Calculated properties

Crystal, Space group, System, Method, Remark, Result
tetragonal Sc2MnGe2 (scandium manganese germanide), "P4/mbm, No. 127", -, DFT (r2SCAN), not the ground state, electronic density of states near the Fermi level (within about 0.2 eV) 0.547 states/eV per atom; spin polarization ratio near the Fermi energy -15.49 %; highest spin magnetic moment among all atomic sites 3.920 μB
rhombohedral La4AgZn2Al intermetallic, "R-3m, No. 166", "(10-10) slab, 6.1 Å film", r2SCAN+SOC, -, electronic density of states near the Fermi level (within about 0.2 eV) 0.882 states/eV per atom
tetragonal Ir4CuGa3 intermetallic, "I4/mmm, No. 139", "(100) slab, 10.6 Å film", DFT (r2SCAN), -, electronic density of states near the Fermi level (within about 0.2 eV) 0.501 states/eV per atom
RuPtNi2Al2, P4mm, "(110) surface, 9.9 Å film", DFT (PBEsol), -, electronic density of states near the Fermi level (within about 0.2 eV) 0.875 states/eV per atom